Computed values

Within r2SCAN, a free-standing 4.91 nm thick (110) film of Mo (Im-3m) (22 atomic layers, 300 K, current along [1-1-1], by projection on atomic spheres) is found to have a layer-resolved ballistic conductance fraction (layer 13 from the top) of 4.4 %, a layer-resolved ballistic conductance fraction (layer 14 from the top) of 4.4 %, a layer-resolved ballistic conductance fraction (layer 15 from the top) of 4.4 %, a layer-resolved ballistic conductance fraction (layer 16 from the top) of 4.4 %, a layer-resolved ballistic conductance fraction (layer 17 from the top) of 4.3 % and a layer-resolved ballistic conductance fraction (layer 18 from the top) of 4.2 %.